| Crystal | Space group | System | Method | Result |
|---|---|---|---|---|
| Si2ON2 | Cmc21 | interstitial Cu | r2SCAN | distance from the Cu atom to its nearest neighbour, N (charge +2) 2.17 Å; distance from the Cu atom to its nearest neighbour, O (charge -1) 2.13 Å |
| BN | F-43m | Cu incorporated on the B sublattice | HSE06 | distance from the Cu atom to its nearest neighbour, N (charge +1) 1.79 Å; displacement of the Cu atom from the lattice site (charge +1) 0.01 Å; distance from the Cu atom to its nearest neighbour, N (charge 0) 1.78 Å; displacement of the Cu atom from the lattice site (charge 0) 0.07 Å; distance from the Cu atom to its nearest neighbour, N (charge -1) 1.79 Å; displacement of the Cu atom from the lattice site (charge -1) 0.01 Å |
| YAl3N4 | Cm | Cu incorporated on the Y sublattice, an ordered alloy | DD-RSH-CAM | distance from the Cu atom to its nearest neighbour, N (charge -1) 1.95 Å; displacement of the Cu atom from the lattice site (charge -1) 0.07 Å |
| GaN | - | Cu interstitial | HSE06 | distance from the Cu atom to its nearest neighbour, N (charge +1) 1.99 Å |
| InN | - | Cu interstitial | r2SCAN | distance from the Cu atom to its nearest neighbour, N (charge +1) 2.07 Å |